Calculated properties

SiGe7 (space group P3m1) by DFT-PBEsol -> lowest optical-branch frequency at the BZ center (negative for an imaginary mode) 48.38 cm-1
orthorhombic TaZn₂ (space group Cmmm) by PET-OMat-S (machine-learned potential) -> lowest optical-branch frequency at the BZ center (negative for an imaginary mode) 105.7 cm-1
trigonal ordered Cd₀.₂₅Mg₀.₇₅S₀.₇₅Te₀.₂₅ (space group P3m1) by PET-OMAD-S (machine-learned potential) -> lowest optical-branch frequency at the BZ center (negative for an imaginary mode) 32.17 cm-1
monoclinic HfS₂ (space group P2₁/c) by DFT-PBE -> lowest optical-branch frequency at the BZ center (negative for an imaginary mode) 69.14 cm-1
cubic ZrN, [001] axis strained uniaxially by +0.75% by DFT-PBEsol -> lowest optical-branch frequency at the BZ center (negative for an imaginary mode) 479.6 cm-1
GaAlP2 (space group Pmn21), +3% biaxial strain in the (001) plane, other dimensions held by DFT-PBEsol -> lowest optical-branch frequency at the BZ center (negative for an imaginary mode) 100.8 cm-1, ε∞ (isotropic average) 9.722, static refractive index n(0) averaged over directions 3.118
trigonal ordered NbS₁.₅Se₀.₅ (space group P3m1) by GFN1-xTB (tight binding) (remark: doubtful: it relaxed to a cell whose proportions differ from the given one's by over 8%) -> lowest optical-branch frequency at the BZ center (negative for an imaginary mode) -47.03 cm-1
trigonal Te, pressurized to 1.5 GPa by PBE+rVV10L -> lowest optical-branch frequency at the BZ center (negative for an imaginary mode) 80.06 cm-1
orthorhombic In₃AsSb₂ (space group Imm2), under biaxial strain of +2.25% in the (001) plane, other dimensions fixed by PET-OMAD-S (machine-learned potential) -> lowest optical-branch frequency at the BZ center (negative for an imaginary mode) 44.87 cm-1
tetragonal CoAl₃ (space group P4/mmm), under biaxial strain of +2.4% in the (001) plane, other dimensions fixed by DFT-PBEsol -> lowest optical-branch frequency at the BZ center (negative for an imaginary mode) 82.66 cm-1
orthorhombic ordered NbSn₀.₅Ge₀.₅O₄ (space group Cmm2) by PET-MAD-S 1.6 (machine-learned potential) -> lowest optical-branch frequency at the BZ center (negative for an imaginary mode) -88.68 cm-1
monoclinic ordered Sn₀.₄Si₀.₆ (space group Cm) by GFN1-xTB (tight binding) -> lowest optical-branch frequency at the BZ center (negative for an imaginary mode) 14.39 cm-1